First-principles data

Calculations on a triangular cluster of 10 Ru adatoms on the (0001) surface of hexagonal ruthenium metal (Ru) (P6_3/mmc, No. 194) (non-reconstructed, single atomic layer continuing the substrate stacking, 6×6 surface unit cell, A-step terminated (square microfacets)) with PBEsol yield an E_unrelaxed − E_relaxed of 1.32 eV, an average bond length in the island of 2.619 Å and an average elevation Δz above the pristine terrace of 1.99 Å.